formula  symmetry  case  functional  remark  formation enthalpy [eV]
Zr$_{2}$PtGa$_{2}$  #127  Zr$_{Ga}^{0}$, 30-atom simulation cell, with respect to the elemental phases  HSE06 hybrid DFT  doubtful: it includes the strain energy of another functional's geometry  3.02
Y$_{2}$ScGaN$_{4}$  #12  Y$_{Sc}^{0}$, 32-atom simulation cell, with respect to the elemental phases  r²SCAN+SOC  -  0.68
Ga5Al3P5As3  P1  neutral Ga vacancy (site 3 of 5), 32-atom cell, from the pure elements  r2SCAN meta-GGA  -  2.76
La$_{2}$NiGaO$_{6}$  #12  V$_{O}^{0}$ (site 2 of 2), 40-atom simulation cell, with respect to the elemental phases  HSE06 hybrid DFT  doubtful: it includes the strain energy of another functional's geometry  1.68